DFT results

Calculations on LaScCu2Sn2 (P-3m1) with r²SCAN yield a DOS(E_F) of 0.35 per eV per atom.
With r2SCAN+rVV10, we obtain for Ag₃Te₄V (Pmn2₁, no. 31) a mean atoms-in-molecules (AIM) basin volume for Ag of 24.6 Å3, a mean atoms-in-molecules (AIM) basin volume for V of 13.1 Å3 and a mean atoms-in-molecules (AIM) basin volume for Te of 38.5 Å3.
Calculations on CoFeSb4O12 (Cmmm) with r2SCAN+U yield a T_CW of -13 K.
With r2SCAN+rVV10, we obtain for Ga₂Rb₂Sb₂Se (C2/m, no. 12) an average volume per atom of 33 Å³/atom.
With r²SCAN, we obtain for the 99Ru Mössbauer parameters of F₆InRu (R3̄, no. 148) an isomer shift at Ru nuclei with respect to a metallic Ru absorber of -0.79 mm/s, a quadrupole coupling eQV_zz at the Ru site of 1.59 mm/s, a principal component of the electric field gradient at the ruthenium site of 20.6 ×10²¹ V/m² and an asymmetry parameter of the electric field gradient at Ru of 0.00.
Calculations on KSc₅Se₈ (C2/m, no. 12) with r2SCAN+rVV10 yield an effective mass of electrons of 1.10 mₑ.
Calculations on Cu₄Ge₂Y (Cmmm, no. 65) with r²SCAN yield an average volume per atom of 15 Å³/atom.
With r2SCAN+rVV10, we obtain for Ba6As3Br2Cl (P-3m1) a principal component of the electric field gradient at the bromine site of -2.42 ×10²¹ V/m², an asymmetry parameter of the electric field gradient at Br of 0.00, a magnitude of the Br quadrupole coupling constant of 18.1 MHz, a frequency of the uppermost Br NQR line of 9.03 MHz, a principal component of the electric field gradient at the chlorine site of -1.84 ×10²¹ V/m² and an asymmetry parameter of the electric field gradient at Cl of 0.00.